Relaxed structures from a DFT study of S on Si's site next to Sn on Si's site in Si (Fd-3m)

They can include metastable forms and reference structures, such as a clean host or a free molecule. Learned potentials proposed many of the starting structures, and made any amorphous part.

A periodic cell (SSi254Sn, charge +2), relaxed in HSE06:
256
Lattice="-10.8781 10.8781 10.8781 10.8781 -10.8781 10.8781 10.8781 10.8781 -10.8781" pbc="T T T"
Si 9.518 9.518 -9.517
Si 8.158 10.877 -8.159
Si 12.235 9.516 -6.802
Si 6.802 14.948 -6.795
Si 8.145 8.156 -5.452
Si 13.594 8.155 -5.446
Si 5.443 10.877 -5.434
Si 10.876 10.875 -5.445
Si 5.449 16.281 -5.404
Si 4.088 4.086 -4.073
Si 6.796 6.8 -4.081
Si 12.234 6.795 -4.089
Si 4.08 9.52 -4.079
Si 9.499 9.519 -4.101
Si 6.804 12.237 -4.071
Si 4.078 14.936 -4.061
Si 10.843 8.149 -2.755
Si 5.434 2.717 -2.715
Si 16.314 2.72 -2.717
Si 8.151 5.433 -2.725
Si 13.588 5.419 -2.74
Si 5.436 8.157 -2.722
Si 2.72 10.878 -2.72
Si 8.165 10.872 -2.712
Si 5.441 13.585 -2.706
Si 2.725 16.325 -2.726
Si 4.08 1.361 -1.35
Si 20.394 1.359 -1.354
Si 1.361 4.082 -1.354
Si 6.797 4.078 -1.359
Si 12.234 4.069 -1.363
Si 4.08 6.798 -1.361
Si 9.509 6.793 -1.366
Si 14.963 6.769 -1.389
Si 1.362 9.518 -1.361
Si 6.794 9.519 -1.361
Si 12.198 9.519 -1.42
Si 4.077 12.232 -1.354
Si 6.798 14.956 -1.358
Si 1.358 20.396 -1.35
Si 13.445 8.044 -0.115
Si -0.001 0.001 0.005
Si 5.437 -0.004 0.004
Si 16.319 0.001 -0.002
Si 2.718 2.721 0.005
Si 8.145 2.707 -0.003
Si 13.594 2.713 -0.003
Si -0.001 5.441 0.003
Si 5.436 5.437 -0.001
Si 10.843 5.403 -0.01
Si 16.312 5.432 0.005
Si 8.147 8.149 -0.009
Si 2.719 8.156 -0.002
Si 10.875 10.843 0.004
Si 0.007 10.881 -0.003
Si 5.435 10.874 0.001
Si 2.72 13.602 -0.004
Si 8.154 13.595 0.004
Si 0.013 16.331 -0.003
Si 4.082 -1.362 1.362
Si 9.518 -1.358 1.359
Si 14.96 -1.357 1.357
Si 1.364 1.356 1.362
Si 6.793 1.354 1.362
Si 12.235 1.356 1.357
Si 17.678 1.357 1.359
Si -1.349 4.068 1.358
Si 4.08 4.08 1.361
Si 9.499 4.058 1.361
Si 14.959 4.065 1.358
Si 12.198 6.739 1.36
Si 1.362 6.798 1.359
Si 6.794 6.797 1.36
Si -1.345 9.517 1.358
Si 4.076 9.516 1.357
Si 9.49 9.517 1.358
Si 1.363 12.241 1.357
Si 6.789 12.24 1.359
Si -1.339 14.976 1.361
Si 4.077 14.958 1.359
Si 1.365 17.683 1.362
Si 5.441 -2.722 2.72
Si 10.877 -2.715 2.721
Si 16.316 -2.715 2.715
Si 2.722 -0.003 2.72
Si 8.158 0 2.719
Si 13.6 0 2.717
Si 0.006 2.713 2.721
Si 5.443 2.724 2.719
Si 10.876 2.714 2.717
Si 16.32 2.713 2.723
Si -2.699 5.419 2.729
Si 2.72 5.439 2.719
Si 8.165 5.447 2.713
Si 13.6 5.419 2.717
Si 0.007 8.155 2.723
Si 5.435 8.16 2.715
Si 10.875 8.163 2.684
Si -2.7 10.876 2.717
Si 2.719 10.875 2.717
Si 8.141 10.88 2.721
Si 0.005 13.6 2.717
Si 5.434 13.599 2.721
Si 2.72 16.317 2.719
Si -0.005 19.033 2.719
Si 9.516 -4.074 4.078
Si 14.958 -4.07 4.081
Si 6.8 -1.36 4.077
Si 12.242 -1.358 4.075
Si 17.671 -1.357 4.074
Si -1.359 1.358 4.077
Si 4.081 1.362 4.076
Si 9.519 1.358 4.078
Si 14.96 1.356 4.082
Si 1.361 4.079 4.077
Si 6.804 4.088 4.078
Si 12.236 4.07 4.081
Si 14.957 6.739 4.119
Si -1.35 6.795 4.083
Si 4.077 6.804 4.074
Si 9.526 6.808 4.089
Si -4.02 9.519 4.119
Si 1.363 9.516 4.082
Si 6.789 9.517 4.081
Si 12.18 9.5 4.137
Si -1.35 12.239 4.081
Si 4.077 12.234 4.075
Si 9.491 12.242 4.083
Si -4.089 14.95 4.089
Si 1.362 14.957 4.078
Si 6.793 14.96 4.078
Si -1.368 17.671 4.078
Si 5.436 -5.437 5.439
Si 10.868 -5.426 5.449
Si 16.313 -5.435 5.437
Si 8.156 -2.716 5.439
Si 13.596 -2.715 5.44
Si 5.442 0.003 5.432
Si 10.884 0.001 5.433
Si -2.715 2.713 5.444
Si 2.722 2.721 5.433
Si 8.163 2.724 5.433
Si 13.6 2.714 5.441
Si 0.006 5.434 5.444
Si 10.882 5.437 5.435
Si 5.441 5.453 5.426
Si 2.72 8.154 5.444
Si 8.154 8.163 5.437
Si -5.443 10.843 5.442
Si 0.005 10.875 5.441
Si 5.434 10.879 5.44
Si -2.718 13.594 5.435
Si 2.718 13.591 5.433
Si 8.145 13.608 5.449
Si -0.005 16.312 5.432
Si -2.684 8.148 5.474
Si 9.514 -6.795 6.803
Si 6.798 -4.079 6.798
Si 12.239 -4.074 6.802
Si 4.081 -1.361 6.784
Si 9.529 -1.361 6.788
Si 1.358 1.361 6.789
Si 6.802 1.363 6.789
Si 12.239 1.358 6.798
Si -1.359 4.078 6.8
Si 4.078 4.098 6.778
Si 9.519 4.081 6.798
Si -4.074 6.793 6.808
Si 1.361 6.793 6.807
Si 6.798 6.801 6.797
Si 12.228 6.808 6.791
Si -6.798 9.517 6.827
Si -1.339 9.519 6.818
Si 4.077 9.518 6.799
Si 9.512 9.509 6.805
Si -4.089 12.248 6.791
Si 1.362 12.237 6.798
Si 6.793 12.237 6.801
Si 4.081 14.946 6.788
Si -1.361 14.956 6.798
Si 2.722 -0.002 8.139
Si 8.179 0.009 8.138
Si 5.449 2.755 8.123
Si 10.868 -8.148 8.172
Si 8.154 -5.435 8.163
Si 13.592 -5.438 8.16
Si 5.434 -2.714 8.152
Si 10.878 -2.716 8.161
Si 0.004 2.715 8.157
Si 10.884 2.724 8.154
Si -2.714 5.433 8.166
Si 2.725 5.432 8.167
Si 8.164 5.447 8.153
Si -5.43 8.149 8.171
Si 0.013 8.156 8.172
Si 5.44 8.162 8.156
Si 10.88 8.163 8.163
Si -8.16 10.88 8.176
Si -2.728 10.872 8.152
Si 2.72 10.877 8.159
Si 8.157 10.883 8.16
Si -0.005 13.591 8.154
Si 6.798 -6.8 9.519
Si 9.519 -4.079 9.519
Si 6.828 -1.365 9.489
Si -1.352 1.37 9.528
Si 4.079 1.399 9.458
Si 9.528 1.363 9.515
Si 1.35 4.072 9.528
Si 6.805 4.088 9.512
Si 12.239 4.088 9.513
Si -6.799 6.797 9.523
Si -1.359 6.8 9.521
Si 4.079 6.804 9.517
Si 9.52 6.801 9.519
Si -4.078 9.519 9.523
Si 1.365 9.521 9.524
Si 6.8 9.517 9.517
Si -1.368 12.237 9.513
Si 4.079 12.235 9.517
Si 5.554 0.153 10.763
Si 8.156 -8.158 10.881
Si 8.165 -2.714 10.883
Si 2.754 2.722 10.882
Si 8.194 2.755 10.868
Si -5.438 5.437 10.881
Si 0.002 5.444 10.883
Si 5.448 5.451 10.869
Si -8.155 8.16 10.882
Si -2.717 8.157 10.881
Si 2.723 8.163 10.88
Si 8.161 8.162 10.877
Si -0.005 10.877 10.874
Sn 4.168 -1.448 12.149
Si 6.828 -4.109 12.233
Si 1.302 1.417 12.219
Si 6.859 1.399 12.238
Si -1.366 4.086 12.229
Si 4.08 4.108 12.237
Si -4.078 6.798 12.237
Si 1.358 6.808 12.237
Si 6.8 6.804 12.238
Si -0.024 2.744 13.634
Si 5.435 2.722 13.563
Si -2.721 5.44 13.603
Si 8.15 5.432 13.592
Si 2.718 5.456 13.599
S 2.618 0.102 13.699
Si 5.554 -2.834 13.75
Si 4.098 1.417 15.015
Si 1.355 4.107 14.962
Si -6.799 6.798 14.955
Si 2.754 -2.716 16.32
Si -0.024 0.037 16.341
Si 2.683 2.744 16.341
Si 1.355 1.364 17.705

A periodic cell (SSi254Sn, charge +1, net moment 1 μB), relaxed in HSE06:
256
Lattice="-10.8781 10.8781 10.8781 10.8781 -10.8781 10.8781 10.8781 10.8781 -10.8781" pbc="T T T"
Si 9.498 6.78 -6.777
Si 9.51 12.24 -6.823
S 12.127 9.41 -6.69
Si 16.312 5.441 -5.436
Si 13.649 8.087 -5.367
Si 8.143 8.155 -5.436
Si 10.807 10.928 -5.37
Si 8.16 13.593 -5.436
Si 5.44 16.314 -5.441
Si 4.077 4.077 -4.078
Si 9.512 4.072 -4.073
Si 6.79 6.793 -4.073
Si 12.216 6.779 -4.06
Si 9.498 9.496 -4.06
Si 6.797 12.234 -4.082
Si 5.436 2.717 -2.717
Si 10.877 2.716 -2.717
Si 16.313 2.72 -2.723
Si 8.155 5.436 -2.717
Si 13.601 5.433 -2.714
Si 5.435 8.158 -2.717
Si 10.874 8.155 -2.705
Si 2.719 10.878 -2.72
Si 8.153 10.882 -2.714
Si 5.439 13.594 -2.723
Si 9.517 1.358 -1.358
Si 14.954 1.361 -1.362
Si 6.795 4.076 -1.356
Si 12.234 4.076 -1.357
Si 17.669 4.085 -1.365
Si 4.077 6.798 -1.358
Si 9.512 6.793 -1.352
Si 1.36 9.519 -1.36
Si 6.795 9.515 -1.357
Si 12.237 9.518 -1.352
Si 4.08 12.235 -1.362
Si 1.363 14.958 -1.358
Si 6.804 14.95 -1.365
Si 4.087 17.644 -1.393
Si 2.719 18.994 -0.053
Si 10.879 0.001 -0.001
Si 16.312 0.001 -0.002
Si 2.717 2.744 -0.024
Si 8.155 2.717 0.002
Si 13.597 2.719 0.001
Si 19.027 2.725 -0.005
Si 5.436 5.437 0.002
Si 10.877 5.437 0.003
Si 2.719 8.16 -0.001
Si 8.156 8.158 0.003
Si 0.006 10.877 0.006
Si 5.438 10.878 0
Si 2.72 13.594 -0.002
Si -0.004 16.32 0.005
Si 5.444 16.309 -0.005
Si 1.213 1.466 1.254
Si 14.955 -1.355 1.362
Si 20.388 -1.336 1.357
Si 6.799 1.353 1.366
Si 12.237 1.361 1.359
Si 17.667 1.367 1.352
Si 4.072 4.08 1.366
Si 9.517 4.078 1.362
Si 14.954 4.082 1.358
Si 1.356 6.804 1.357
Si 6.796 6.798 1.362
Si 12.236 6.799 1.362
Si 4.08 9.518 1.359
Si 9.517 9.517 1.362
Si 1.363 12.236 1.362
Si 6.8 12.235 1.358
Si 4.086 14.948 1.353
Si -1.358 14.957 1.364
Si 1.383 17.671 1.358
Si 10.88 -2.721 2.719
Si 16.312 -2.72 2.72
Si 8.168 0 2.719
Si 13.595 0.002 2.718
Si 19.018 0.004 2.716
Sn 2.786 0.068 2.652
Si 5.462 2.743 2.722
Si 10.879 2.72 2.719
Si 16.312 2.722 2.719
Si -0.043 2.773 2.719
Si 2.719 5.45 2.719
Si 13.597 5.44 2.72
Si 8.169 5.45 2.719
Si -0.002 8.161 2.719
Si 5.439 8.16 2.719
Si 10.881 8.163 2.72
Si -2.72 10.878 2.72
Si 2.72 10.876 2.718
Si 8.158 10.878 2.72
Si -0.001 13.593 2.72
Si 5.441 13.594 2.719
Si 2.722 16.299 2.716
Si -0.071 18.968 2.67
Si 14.955 -4.08 4.081
Si 6.811 -1.358 4.078
Si 12.237 -1.357 4.077
Si 17.668 -1.36 4.08
Si 9.523 1.362 4.082
Si 14.955 1.358 4.075
Si 1.361 4.092 4.078
Si 6.817 4.099 4.086
Si 12.238 4.079 4.078
Si -1.362 6.803 4.077
Si 4.081 6.804 4.082
Si 9.524 6.805 4.08
Si -4.08 9.519 4.079
Si 1.361 9.518 4.077
Si 6.798 9.519 4.078
Si -1.361 12.236 4.081
Si 4.076 12.236 4.075
Si 1.358 14.95 4.08
Si -4.083 14.955 4.083
Si 4.082 17.669 4.056
Si 4.184 1.465 4.225
Si 10.879 -5.438 5.437
Si 8.164 -2.721 5.44
Si 13.596 -2.716 5.435
Si 10.88 0.001 5.44
Si 16.312 0 5.439
Si 8.166 2.724 5.443
Si 13.596 2.713 5.433
Si -0.002 5.445 5.44
Si 5.442 5.448 5.443
Si 10.879 5.44 5.438
Si -2.719 8.16 5.437
Si 2.72 8.161 5.44
Si 8.159 8.16 5.438
Si -5.439 10.879 5.438
Si 0.003 10.877 5.435
Si 5.432 10.877 5.432
Si -2.723 13.595 5.439
Si 2.719 13.593 5.439
Si 8.155 13.599 5.437
Si -0.004 16.303 5.442
Si 5.491 0 5.482
Si 2.719 2.772 5.482
Si 9.514 -6.794 6.793
Si 6.796 -4.075 6.795
Si 12.236 -4.073 6.792
Si 9.521 -1.357 6.8
Si 14.955 -1.361 6.799
Si 4.082 -1.336 6.806
Si 1.383 1.361 6.805
Si 6.832 1.368 6.832
Si 12.239 1.361 6.8
Si -1.357 4.077 6.795
Si 4.087 4.113 6.832
Si 9.524 4.084 6.803
Si 14.959 4.066 6.786
Si -4.076 6.795 6.793
Si 1.361 6.803 6.8
Si 6.803 6.805 6.803
Si 12.24 6.798 6.795
Si -1.354 9.517 6.792
Si 4.079 9.52 6.8
Si 9.516 9.521 6.795
Si -4.082 12.236 6.8
Si 1.358 12.236 6.799
Si 6.785 12.24 6.786
Si 4.074 14.956 6.796
Si 13.598 -5.428 8.148
Si 13.596 5.419 8.138
Si -2.709 10.879 8.148
Si 8.138 10.878 8.138
Si 8.155 -5.436 8.156
Si 5.434 -2.723 8.157
Si 10.879 -2.718 8.158
Si 2.723 0.004 8.176
Si 8.178 -0.001 8.178
Si -0.004 2.714 8.156
Si 5.444 2.725 8.167
Si 10.88 2.721 8.162
Si -2.718 5.436 8.156
Si 8.161 5.442 8.161
Si 2.718 5.46 8.178
Si -5.436 8.155 8.15
Si 0.001 8.16 8.158
Si 5.439 8.161 8.162
Si 10.876 8.158 8.153
Si 2.718 10.878 8.158
Si 12.23 -6.779 9.499
Si 4.074 -4.076 9.519
Si 9.514 -4.073 9.514
Si 6.797 -1.356 9.518
Si -1.358 1.356 9.519
Si 4.086 1.367 9.528
Si 9.53 1.362 9.531
Si 1.363 4.077 9.518
Si 6.804 4.085 9.526
Si -1.355 6.795 9.514
Si 4.081 6.812 9.531
Si 9.522 6.803 9.521
Si -4.061 9.511 9.499
Si 1.36 9.519 9.518
Si 6.799 9.523 9.52
Si -6.806 12.231 9.517
Si 9.484 12.246 9.484
Si 10.835 10.878 10.825
Si 5.435 -5.436 10.877
Si 10.874 -5.431 10.874
Si 2.719 -2.72 10.883
Si 8.155 -2.717 10.877
Si -0.001 0 10.883
Si 5.441 0.001 10.882
Si -2.717 2.716 10.877
Si 2.72 2.722 10.882
Si 8.161 2.721 10.882
Si 0.002 5.435 10.877
Si 5.439 5.442 10.882
Si -2.712 8.155 10.874
Si 2.718 8.165 10.884
Si 8.16 8.155 10.883
Si -5.416 10.876 10.854
Si -6.694 9.373 12.133
Si 9.484 -6.765 12.23
Si 6.785 -4.067 12.235
Si 4.076 -1.355 12.24
Si 9.517 -1.358 12.237
Si 1.363 1.358 12.24
Si 6.801 1.361 12.24
Si -1.348 4.066 12.235
Si 4.08 4.082 12.24
Si -4.046 6.765 12.23
Si 1.36 6.797 12.237
Si 6.797 6.802 12.242
Si -1.356 9.516 12.236
Si 8.138 -5.419 13.598
Si 5.432 -2.713 13.599
Si 2.72 0.002 13.6
Si 0.006 2.713 13.599
Si 5.438 2.719 13.598
Si -2.7 5.419 13.598
Si 2.719 5.439 13.598
Si 8.153 5.434 13.594
Si -5.387 8.116 13.598
Si 6.799 -6.8 14.953
Si 4.079 -4.08 14.956
Si 1.361 -1.357 14.957
Si -1.362 1.361 14.956
Si 4.079 1.361 14.958
Si -4.081 4.08 14.953
Si 1.36 4.079 14.957
Si -1.357 6.798 14.955
Si 2.72 -2.721 16.315
Si -0.002 0.001 16.315
Si 2.719 2.72 16.316
Si 5.435 5.437 16.317
Si 4.081 -1.363 17.672
Si 1.356 1.362 17.672
Si 2.719 0 19.026
Si -0.005 2.724 19.028
Si 1.361 -1.358 20.384

A periodic cell (SSi254Sn), relaxed in HSE06:
256
Lattice="-10.8781 10.8781 10.8781 10.8781 -10.8781 10.8781 10.8781 10.8781 -10.8781" pbc="T T T"
Si 6.798 9.518 -6.798
Si 9.509 12.242 -6.814
S 12.121 9.403 -6.684
Si 5.436 5.436 -5.437
Si 10.873 5.435 -5.434
Si 16.312 5.439 -5.441
Si 13.668 8.077 -5.357
Si 8.153 8.154 -5.434
Si 10.797 10.947 -5.359
Si 8.158 13.594 -5.441
Si 4.077 4.077 -4.077
Si 9.514 4.075 -4.076
Si 14.951 4.082 -4.083
Si 6.793 6.795 -4.076
Si 12.225 6.782 -4.063
Si 4.078 9.516 -4.079
Si 9.501 9.506 -4.063
Si 6.801 12.233 -4.083
Si 5.434 2.715 -2.714
Si 10.875 2.717 -2.717
Si 16.311 2.722 -2.724
Si 8.156 5.437 -2.717
Si 13.596 5.435 -2.715
Si 5.436 8.157 -2.717
Si 10.873 8.154 -2.715
Si 2.72 10.877 -2.72
Si 8.154 10.877 -2.715
Si 5.441 13.592 -2.724
Si 9.515 1.358 -1.358
Si 14.954 1.362 -1.362
Si 6.794 4.076 -1.356
Si 12.234 4.074 -1.355
Si 17.668 4.085 -1.365
Si 4.077 6.797 -1.358
Si 9.514 6.795 -1.355
Si 14.951 6.802 -1.362
Si 1.36 9.519 -1.359
Si 6.793 9.516 -1.355
Si 4.08 12.235 -1.362
Si 9.521 12.233 -1.362
Si 6.803 14.95 -1.365
Si 1.361 14.954 -1.361
Si 4.085 17.644 -1.391
Si 10.877 0 0
Si 16.312 0.002 -0.003
Si 2.711 2.739 -0.019
Si 8.152 2.715 0.004
Si 13.595 2.717 0.002
Si 19.027 2.724 -0.005
Si 5.434 5.434 0.004
Si 10.875 5.436 0.002
Si 2.719 8.158 0
Si 8.155 8.157 0.002
Si 0.006 10.878 0.007
Si 5.436 10.876 0.002
Si 2.721 13.594 -0.003
Si 0.001 16.318 0.004
Si 5.443 16.308 -0.005
Si 2.719 18.991 -0.045
Si 1.218 1.459 1.26
Si 14.957 -1.356 1.363
Si 20.387 -1.345 1.356
Si 6.794 1.352 1.368
Si 12.236 1.359 1.361
Si 17.668 1.365 1.355
Si 4.07 4.075 1.368
Si 9.515 4.077 1.361
Si 14.954 4.082 1.358
Si 1.356 6.801 1.359
Si 6.796 6.797 1.361
Si 12.235 6.799 1.36
Si -1.36 9.52 1.362
Si 4.078 9.517 1.361
Si 9.518 9.516 1.36
Si 1.363 12.238 1.363
Si 6.8 12.235 1.358
Si 4.083 14.949 1.355
Si -1.357 14.96 1.365
Si 1.374 17.669 1.356
Si -0.082 18.956 2.649
Si 10.879 -2.72 2.72
Si 16.315 -2.718 2.721
Si 8.164 -0.001 2.721
Si 13.595 0 2.719
Si 19.026 0.006 2.713
Sn 2.776 0.058 2.662
Si 5.458 2.739 2.728
Si 10.877 2.72 2.72
Si 16.312 2.722 2.718
Si -0.047 2.765 2.719
Si 2.717 5.445 2.721
Si 8.169 5.45 2.721
Si 13.595 5.44 2.718
Si -0.001 8.16 2.72
Si 5.438 8.158 2.72
Si 10.881 8.162 2.72
Si -2.719 10.879 2.721
Si 2.719 10.876 2.719
Si 8.159 10.877 2.718
Si 0 13.597 2.721
Si 5.441 13.594 2.718
Si 2.725 16.307 2.714
Si 14.956 -4.079 4.081
Si 6.804 -1.359 4.078
Si 12.237 -1.358 4.078
Si 9.52 1.361 4.083
Si 14.957 1.356 4.075
Si 1.36 4.085 4.078
Si 6.816 4.098 4.086
Si 12.237 4.079 4.079
Si 17.672 4.081 4.077
Si -1.362 6.8 4.077
Si 4.08 6.801 4.083
Si 9.524 6.805 4.081
Si -4.08 9.519 4.079
Si 1.361 9.518 4.078
Si 6.798 9.519 4.079
Si -1.36 12.238 4.081
Si 4.075 12.238 4.075
Si 1.358 14.957 4.08
Si 6.8 14.953 4.077
Si -1.377 17.661 4.092
Si 4.082 17.668 4.065
Si 4.178 1.459 4.22
Si 10.878 -5.438 5.437
Si 8.16 -2.721 5.44
Si 13.596 -2.716 5.436
Si 10.879 -0.001 5.439
Si 16.315 -0.002 5.438
Si 8.165 2.723 5.445
Si 13.596 2.712 5.432
Si -0.002 5.441 5.44
Si 5.442 5.446 5.445
Si 10.879 5.44 5.439
Si 16.314 5.438 5.436
Si -2.719 8.159 5.437
Si 2.718 8.16 5.439
Si 8.159 8.16 5.439
Si -5.44 10.878 5.44
Si 0.003 10.878 5.436
Si 5.431 10.878 5.432
Si -2.723 13.596 5.441
Si 2.717 13.597 5.438
Si 8.157 13.595 5.436
Si 5.484 0 5.485
Si 2.719 2.765 5.485
Si 9.513 -6.795 6.794
Si 6.791 -4.075 6.795
Si 12.236 -4.073 6.792
Si 9.519 -1.358 6.8
Si 4.083 -1.345 6.808
Si 1.374 1.363 6.807
Si 6.829 1.366 6.831
Si 12.238 1.358 6.798
Si -1.356 4.072 6.795
Si 4.085 4.111 6.831
Si 9.523 4.083 6.803
Si 14.959 4.066 6.787
Si -4.076 6.794 6.794
Si 1.361 6.8 6.8
Si 6.802 6.804 6.803
Si 12.239 6.798 6.797
Si -6.798 9.515 6.796
Si -1.354 9.517 6.792
Si 4.077 9.52 6.798
Si 9.517 9.52 6.797
Si -4.082 12.237 6.801
Si 1.357 12.238 6.799
Si 6.785 12.24 6.787
Si 13.596 -5.428 8.148
Si 13.596 5.418 8.139
Si -2.71 10.877 8.148
Si 8.137 10.878 8.139
Si 8.153 -5.435 8.154
Si 5.434 -2.718 8.159
Si 10.878 -2.718 8.158
Si 2.725 0.006 8.169
Si 8.177 0 8.18
Si 0.001 2.715 8.158
Si 5.443 2.724 8.168
Si 10.881 2.717 8.159
Si -2.716 5.434 8.154
Si 8.162 5.443 8.164
Si 2.718 5.458 8.18
Si -5.436 8.153 8.152
Si 0.001 8.159 8.157
Si 5.436 8.162 8.159
Si 10.876 8.158 8.157
Si 2.717 10.879 8.158
Si 12.231 -6.78 9.5
Si 9.513 -4.074 9.515
Si 1.358 -1.36 9.518
Si 6.8 -1.357 9.523
Si 4.084 1.365 9.527
Si 9.53 1.362 9.531
Si 1.361 4.081 9.522
Si 6.803 4.085 9.526
Si -1.356 6.794 9.515
Si 4.081 6.811 9.531
Si 9.522 6.803 9.526
Si -4.062 9.512 9.5
Si 1.359 9.519 9.519
Si 6.794 9.521 9.517
Si -6.808 12.23 9.523
Si 9.485 12.244 9.487
Si 10.831 10.879 10.833
Si 5.433 -5.434 10.875
Si 10.872 -5.432 10.874
Si 2.717 -2.718 10.879
Si 8.157 -2.716 10.881
Si 0 -0.002 10.879
Si 5.441 0.002 10.882
Si -2.716 2.714 10.876
Si 2.721 2.722 10.882
Si 8.162 2.722 10.884
Si 0.003 5.438 10.88
Si 5.441 5.444 10.884
Si -2.713 8.153 10.874
Si 2.718 8.166 10.885
Si 8.158 8.161 10.882
Si -5.42 10.87 10.859
Si -6.7 9.377 12.139
Si 9.485 -6.767 12.232
Si 6.785 -4.067 12.236
Si 4.075 -1.356 12.238
Si 1.363 1.356 12.238
Si 6.8 1.362 12.241
Si -1.348 4.066 12.236
Si 4.08 4.082 12.241
Si -4.049 6.766 12.232
Si 1.36 6.799 12.24
Si 6.801 6.802 12.243
Si -1.358 9.515 12.237
Si 8.137 -5.42 13.598
Si 5.431 -2.713 13.598
Si 2.719 0 13.599
Si 0.006 2.712 13.598
Si 5.436 2.717 13.6
Si -2.701 5.418 13.598
Si 2.72 5.44 13.599
Si 8.154 5.435 13.598
Si -5.394 8.113 13.597
Si 4.077 -4.079 14.956
Si 1.361 -1.358 14.958
Si -1.36 1.358 14.956
Si 4.078 1.359 14.959
Si 1.36 4.079 14.957
Si 6.793 4.075 14.96
Si -1.359 6.798 14.956
Si 2.718 -2.72 16.316
Si -0.001 -0.001 16.315
Si 2.719 2.72 16.318
Si 1.356 1.361 17.675
Si 2.717 -0.001 19.031
Si -0.006 2.723 19.03
Si 1.36 -1.359 20.391
